First-principles data

| crystal | space group | case | method | remark | result | experiment |
|---|---|---|---|---|---|---|
| Mo6CoIr | #200 | +1.5% biaxial strain in the (111) plane, other dimensions held | GGA-PBE | - | mean NN distance 2.539 Å; shortest Ir–neighbor distance in the first coordination shell 2.792 Å; longest Ir bond length in the first coordination shell 2.808 Å | - |
| Th3Ge2 | #127 | -2.25% biaxial strain in the (001) plane, other dimensions held | PET-OMat-S (machine-learned potential) | without LO-TO splitting | highest phonon wavenumber at q = 0 (without LO–TO splitting) 197 cm^-1 | - |
| Zr2SnPtS8 | #12 | +2.4% biaxial strain in the (100) plane | GGA-PBE | - | E(ε) − E(0) 5.759 meV/atom; average in-plane normal stress (+ tensile, − compressive) 1.606 GPa | - |
| PbSiCSn | #160 | - | LAK | doubtful: it includes the strain energy of another functional's geometry | E_f 0.61 eV atom⁻¹ | - |
| CuCrHfSe4 | P2/m | +2% uniaxial strain along [001] | HSE06 | - | magnetization M 0.43 μB/atom | - |
| LuYAl2O6 | R32 | - | r²SCAN | doubtful: it includes the strain energy of another functional's geometry | E_f -3.64 eV atom⁻¹ | - |
| WO2 | P21/c | - | GGA-PBEsol | - | electronic DOS in a window of about ±0.4 eV centered on the Fermi energy 0.218 states/eV per atom | - |
| Sc3Ta3Cd2 | P-4m2 | +1% biaxial strain in the (100) plane | GGA-PBE | - | c lattice constant 8.581 Å; crystallographic density Dx 9.190 g/cm^3; mean NN distance 2.986 Å; shortest Ta–neighbor distance in the first coordination shell 2.930 Å; longest Ta bond length in the first coordination shell 3.195 Å; lattice strain perpendicular to the (100) planes -1.064 % | - |
| V7MnO12F4 | #38 | - | PBE+U | - | mean atomic volume 11.3 Å³/atom | - |
| Li4AgCl5 | Immm | - | PET-OMat-S (machine-learned potential) | - | compression modulus 33 GPa | - |
| lithium metathioborate | #156 | +2% uniaxial strain along [0001], other dimensions held | rev-vdW-DF2 | doubtful | harmonic mean of the directional hole effective masses 0.857 m_0 | - |
| ScYAl2N4 | #10 | on the lattice of ScInAl2N4 | mBJ | - | theoretical smallest direct gap 1.583 eV | - |
| GeBiSbSe4 | I-4m2 | - | PET-OMAD-S (machine-learned potential) | - | mean atomic volume 25.9 Å³/atom | - |
| W2Se3S | - | freestanding sheet, +3% uniaxial strain along a shortest lattice vector | GFN1-xTB (tight binding) | - | harmonic mean of the directional hole effective masses 0.756 m_0; E(ε) − E(0) 8.553 meV/atom; uniaxial stress (tension positive) 2.844 N/m | - |
| Al3BSb2As2 | #25 | - | SevenNet-l3i5 (machine-learned potential) | - | θD^el 283.6 K | - |
| HfSnS4 | #115 | - | GGA-PBEsol | - | mean atomic volume 20.9 Å³/atom | - |
| anti-La2O3-type Mg3Sb2 | - | -3% biaxial strain in the (10-10) plane, other dimensions held | PW91 | doubtful: the gap is so narrow that the bands may be crossed or inverted | theoretical smallest direct gap 1.121 eV | - |
| Sc3Tl | #221 | - | LDA+U | - | compression modulus 73 GPa | - |
| face-centered cubic titanium | - | - | GGA-PBEsol | - | compression modulus 117 GPa | Ti (P63/mmc): bulk modulus 107.7 GPa (293 K) |
| AuCu2AsS4 | #111 | - | PET-OMat-S (machine-learned potential) | - | E_f -0.08 eV atom⁻¹ | - |
| Ga3AlP2As2 | #6 | +1.6% biaxial strain in the (001) plane | PBE+D3 | - | theoretical smallest direct gap 0.952 eV | - |
| CdTe | P6222 | - | GGA-PBE | - | theoretical smallest direct gap 0.248 eV | CdTe (zinc blende, F-43m): band gap 1.47 eV (298 K) |
| Cu2AlGaO4 | #162 | - | GGA-PBEsol | - | E_f -1.78 eV atom⁻¹ | - |
| TiHf2NbO8 | #3 | - | GGA-PBE | - | magnetization M 0.06 μB/atom | - |